wurtzite ZnO, vacancy–Ga complex (Vac_Zn–Ga_Zn), minimum-energy configuration at every charge state by HSEsol (remark: not checked against measurements) → algebraically smallest eigenvalue of P_ij, the elastic dipole tensor, in the -1 charge state with E_F at the valence-band edge (positive if the crystal expands) -0.6 eV, second-largest principal value of the elastic dipole tensor P_ij at q = -1 with the Fermi level at the valence band edge (positive sign for expansion) 0.5 eV, maximum principal elastic dipole, charge -1, E_F − E_VBM = 0 (positive for expansion) 0.7 eV
gas-phase protolysis Ir(CH2CHCHCH2)Cp + CH3OH → Ir(CH2CHCHCH2)(CH3O) + CpH by ωB97X-D3(BJ) → activation entropy ΔS‡ at 298 K and 1 bar for the singlet pathway from isolated reactants -158.2 J/(mol K), ΔZPVE from the separated reactants to the singlet TS -10.7 kJ mol⁻¹
NbC [Fm-3m], Ga migration by the vacancy mechanism, on C's site, paired with a vacancy of C by optB86b-vdW on r2SCAN geometries (remark: not checked against measurements) → vacancy–solute binding energy, positive for attraction -0.02 eV
α-cristobalite SiO2(101) with 4.9 single silanols per nm², band of the bend of OH bonded to Si (mixed with the Si-O stretch of OH bonded to Si; motion of the slab's own bonds; the higher in wavenumber of 2 such; 4 modes per cell) at the reacting site before the step O-SiMe3* + BCl3 → O-BCl2* + SiMe3Cl (earlier: SiMe3(NMe2) binds at O-H and loses NMe2 as HNMe2), 1.6 nm² cell by PBEsol (remark: such values missed their lab check in r2SCAN+rVV10) → intensity-weighted band center in the harmonic approximation 989 cm^-1
bare β-Ga2O3(010), O atom (in ClMoO2; bonded to Mo, and to Ga of the surface) of reacted MoO2Cl2 (split into ClMoO2 (on Ga and O) and Cl (on Ga)), coverage 0.73 per nm² by r2SCAN+rVV10 (remark: the surface is metastable, as it has a lower form; other products may be lower) → oxygen–molybdenum bond length 1.76 Å, adsorbate–substrate bond distance d(O–Ga) 1.90 Å, z coordinate relative to the highest non-hydrogen atom of the slab without adsorbate 1.5 Å
3-atom Ta cluster on bare β-Si3N4(0001), lowest in energy among the heaped or upright isomers by r2SCAN+rVV10 (remark: the surface is metastable, as it has a lower form) → minimum Ta-Ta interatomic distance in the cluster 2.53 Å, d_min to surface N 1.88 Å, overall charge state of the cluster from Bader charge analysis 2.44 e, Σm_Hirshfeld over the cluster atoms (spin only) 1.0 μB, metal–support adhesion energy of the whole cluster, with the free cluster held in its adsorbed shape (positive if bound) 11.49 eV
clean Co(0001) single-crystal surface, ordered monolayer of the sulfonic acid C6H6O3S (R-SO3H → RSO3* + ½ H2, R = phenyl) by rev-vdW-DF2 (remark: not checked against measurements; a small difference, which magnifies errors) → reaction energy ΔE_r per molecule inserted into the monolayer (from 3.17 to 3.81 molecules/nm², negative if downhill) -1.9 eV, reaction energy ΔE_r per molecule inserted into the monolayer (from 3.81 to 4.76 molecules/nm², negative if downhill) -1.6 eV
cyclo[CCHCHCHCH]* → cyclo[CCCHCHCH]* + H* on Hf/N-terminated HfN(100) by RPBE//rev-vdW-DF2 → activation barrier relative to the adsorbed reactant 1.70 eV
gaseous Zr(vinyl)(OMe)3, name: trimethoxo(vinyl)zirconium by binary-encounter-Bethe (BEB) theory on Hartree-Fock orbitals with an ωB97M-V threshold (remark: not checked against measurements) → total ionisation cross section σ_ion for 10 eV electrons 0.211 Å², total ionisation cross section σ_ion for 12 eV electrons 0.901 Å²
reaction SiH3CH3* → CH3* + SiH3* on Ni/Si-terminated NiSi(111) precovered with 1.9 Me-amd per nm², 1.54 nm² cell, Me-amd: N,N'-dimethylacetamidinate by rev-vdW-DF2 (remark: this method missed its lab check on clean surfaces' barriers; the barrier may be too high, as the path starts above the reactants' lowest state; the layer rearranges into a higher form than its reference, and a lower one may exist; the search may have missed a lower arrangement of the layer; only an estimate, as no saddle converged) → activation barrier relative to the adsorbed reactant 1.73 eV, transition-state energy relative to the gas-phase reactant 1.36 eV
a-InGaZnO (In:Ga:Zn = 1:3:6), Ga atom (bonded to 4 O at 1.83 to 1.92 Å), undefected host, quenched structure no. 8 by r2SCAN with semicore states (remark: such values missed their lab check; a learned potential made the glass) → ⁷¹Ga quadrupolar coupling constant C_Q 17.2 MHz
tetragonal BaTiO3 [P4mm, no. 99], Ba-site Gd (Gd_Ba) by r2SCAN with HSE06 band edges + a hydrogenic model with r2SCAN's band mass (remark: the perfect host is probably unstable at 0 K; the host's gap is unsure; this method missed its lab check; 4f levels left out) → (0/+) defect level above the top of the valence band 3.31 eV, (0/+) defect level below the bottom of the conduction band 0.00 eV
complex of InH2Cl with SiH3Cl formed when InHCl2 and SiH4 exchange ligands in the gas phase, singlet spin state by r2SCAN-D4//ωB97X-D3(BJ) (remark: not checked against measurements) → enthalpy at 298 K with respect to the infinitely separated reactants -7.9 kJ mol⁻¹
amorphous Al2O3/amorphous InGaZnO4 heterostructure, O atom (bonded to 1 Zn at 1.94 Å, 1 Ga at 1.99 Å and 1 In at 2.10 Å; 2.8 Å from the defect's centre; 6.6 Å into the amorphous InGaZnO4 from the other interface) at an O vacancy with added 2 H (charge +4; 6.3 Å into the amorphous InGaZnO4 from the interface) in a stack by PBEsol ΔSCF on HSE06 geometries (remark: atoms' shifts narrowly missed their lab check; one small model of the interface; includes a wider rearrangement of the stack; an unsure alignment; the passivant doesn't stay bonded at the defect) → O 1s chemical shift relative to the same atom in the absence of the defect 0.99 eV, initial-state contribution to the O 1s core-level shift relative to the same atom without the defect 1.05 eV, final-state relaxation contribution to the O 1s BE shift vs. the same atom with no defect -0.06 eV
zinc blende AlN co-doped with 12.5% Ga and 12.5% La on the cation sites, cell and ions relaxed to zero stress, single Al36Ga6La6N48 SQS cell by r2SCAN+rVV10 → effective coordination number of N 3.6, average length of bonds to N 1.921 Å
monoclinic HfO2(001) hydroxylated to 7.6 bridged OH groups/nm², surface Hf atom (bonded to 5 O, and to F of the adsorbate; 1.3 Å below the adsorbate-free surface's top heavy atom) beside reacted NF3 (split into NO (with O from the slab, on O) and 3 × F (on Hf)), θ = 0.95 nm⁻² by r2SCAN on r2SCAN+rVV10 geometries (remark: other products may be lower) → ground-state Bader charge of Hf 2.61 e, Bader charge of Hf with the core hole (hole charge included) 2.77 e